Compound, Method, Result
gaseous GaCl3(PMe3), PBE0-D3(BJ), "dipole moment of the molecule, μ 8.36 D; highest occupied molecular orbital (HOMO) energy -7.99 eV; calculated HOMO-LUMO energy gap 7.28 eV; zero-point vibrational correction 311.0 kJ/mol; absolute entropy at 298 K (standard state) 484 J/(mol K); strongest IR band position (harmonic) 404 cm⁻¹"
gaseous Al(CH3)2Br, PBE0-D3(BJ), static dipole moment 2.15 D; highest occupied molecular orbital energy -7.76 eV; calculated HOMO–LUMO energy gap 6.97 eV; vibrational energy at 0 K 189.0 kJ/mol; standard molar entropy S°_m(298 K) 363 J/(mol K)